Simulation summary

HSE06 gives a chlorine substitutional on tellurium in stannite Cu2HgSiTe4 (on 1 of 16 sublattice sites) (remark: doubtful: it includes the strain energy of another functional's geometry) a substitution energy E_sub of 0.54 eV.
MACE-MPA-0 (machine-learned potential) gives Ni substituting for Au in AuTlS2 (space group P4/mbm) (1 in 8) a substitution energy E_sub of -0.40 eV.
PBEsol gives a niobium substitutional on aluminum (next to 8 Al and 4 Ti) in r-Al2Ti (on 1 of 16 sublattice sites) a substitution energy E_sub of 0.76 eV.
HSE06 gives Pt substituting for Au (site 1 of 3) in ScAu3O6 (space group P-1) (1 in 9) (remark: doubtful: it includes the strain energy of another functional's geometry) a substitution energy E_sub of -0.81 eV.
PBEsol gives a germanium substitutional on zinc in intermetallic La3Pd4Zn4 (space group C2/m, #12) (on 1 of 12 sublattice sites) a substitution energy E_sub of -0.57 eV.
HSE06 predicts that a tantalum substitutional on zirconium in barium zirconate (BaZrO3) (space group Imma, #74) (on 1 of 8 sublattice sites) (remark: doubtful: it includes the strain energy of another functional's geometry) has a substitution energy E_sub of 2.70 eV.
SCAN+rVV10 gives I substituting for Te (next to 3 Cu and 1 Ga) in CuGaTe2 (space group P3m1) (1 in 18) (remark: doubtful: it includes the strain energy of another functional's geometry) a substitution energy E_sub of 0.23 eV.
r²SCAN+SOC predicts that a silicon substitutional on tin in AuSnSb2 (gold tin antimonide) (space group I-42d, #122) (on 1 of 8 sublattice sites) (remark: doubtful: it includes the strain energy of another functional's geometry) has a substitution energy E_sub of 0.44 eV.
PBEsol gives a sulfur substitutional on selenium (site 1 of 3) in Hg4Se3Te3Zn2 (space group Pm, #6) (on 1 of 6 sublattice sites) a substitution energy E_sub of 0.02 eV.
PET-OMat-S (machine-learned potential) predicts that Si substituting for Ga in CdGa2O4 (space group P-42m) (1 in 8) has a substitution energy E_sub of -2.12 eV.
r2SCAN predicts that a lithium substitutional on copper in AsCu3S4 (space group P-43m, #215) (on 1 of 12 sublattice sites) has a substitution energy E_sub of -1.63 eV.
LDA gives Sn substituting for In (next to 3 P and 1 Sb) in In2GaP2Sb (space group Cm) (1 in 12) (remark: doubtful: it includes the strain energy of another functional's geometry) a substitution energy E_sub of 0.89 eV.